Formula & System & Functional & Remark & Core-level C 1s binding-energy shift (relative to C bonded to H and 2 C in gaseous pyridine, 1.39 and 1.39 Å from its heavy neighbours) [eV] \\
\hline
clean a-InGaZnO$_4$ slab & C atom (bonded to H and 2 C; one of 3 alike) of intact adsorbed pyridine, coverage 0.86 per nm² & PBEsol ΔSCF on r²SCAN+rVV10 geometries & not checked against measurements; one small patch, and a learned potential made the glass & 0.64 \\